First-principles data

1. two-atom system of uncharged I and Cs in free space, lowest state found, E(AB) − E(A) − E(B): scalar-relativistic Hartree-Fock (remark: not checked against measurements) interatomic potential at 0.8 Å 833.9 eV, interatomic potential at 0.9 Å 542.7 eV, interatomic potential at 1 Å 359.9 eV, interatomic potential at 1.1 Å 246.0 eV, interatomic potential at 1.2 Å 173.1 eV, interatomic potential at 1.3 Å 124.4 eV
2. two-atom system of uncharged Ge and Os in free space, lowest state found, E(AB) − E(A) − E(B): scalar-relativistic Hartree-Fock (remark: not checked against measurements; lacks spin-orbit coupling, which matters here) interatomic potential at 1 Å 186.7 eV, interatomic potential at 1.1 Å 119.0 eV, interatomic potential at 1.2 Å 76.74 eV, interatomic potential at 1.3 Å 49.43 eV, interatomic potential at 1.4 Å 31.64 eV, interatomic potential at 1.5 Å 19.78 eV
3. two-atom system of uncharged S and Mn in free space, lowest state found, E(AB) − E(A) − E(B): scalar-relativistic MP2 (remark: not checked against measurements) interatomic potential at 1.1 Å 37.37 eV, interatomic potential at 1.2 Å 23.51 eV, interatomic potential at 1.3 Å 14.26 eV, interatomic potential at 1.4 Å 8.025 eV, interatomic potential at 1.5 Å 4.116 eV, interatomic potential at 1.6 Å 1.314 eV
4. two-atom system of uncharged C and Ta in free space, lowest state found, E(AB) − E(A) − E(B): scalar-relativistic LDA (remark: not checked against measurements) interatomic potential at 0.2 Å 6988.9 eV, interatomic potential at 0.25 Å 4246.3 eV, interatomic potential at 0.3 Å 2762.6 eV, interatomic potential at 0.35 Å 1863.2 eV, interatomic potential at 0.4 Å 1287.2 eV, interatomic potential at 0.45 Å 911.5 eV
5. an isolated pair of neutral Ca and La atoms, lowest electronic state found, relative to the separate atoms: scalar-relativistic r²SCAN (remark: not checked against measurements; r2SCAN's free La atom has a configuration that isn't the lowest in CCSD(T)) interatomic potential at 2.8 Å -0.628 eV
6. two-atom system of uncharged P and As in free space, lowest state found, E(AB) − E(A) − E(B): scalar-relativistic MP2 (remark: not checked against measurements) interatomic potential at 0.2 Å 9358.4 eV, interatomic potential at 0.25 Å 5830.6 eV, interatomic potential at 0.3 Å 3775.7 eV, interatomic potential at 0.35 Å 2553.6 eV, interatomic potential at 0.4 Å 1802.9 eV, interatomic potential at 0.45 Å 1322.5 eV
7. two-atom system of uncharged Y and W in free space, lowest state found, E(AB) − E(A) − E(B): scalar-relativistic CCSD(T) (remark: not checked against measurements; lacks spin-orbit coupling, which matters here) interatomic potential at 1.8 Å 2.315 eV
8. two-atom system of uncharged Sc and Re in free space, lowest state found, E(AB) − E(A) − E(B): scalar-relativistic CCSD(T) (remark: not checked against measurements) interatomic potential at 0.9 Å 218.9 eV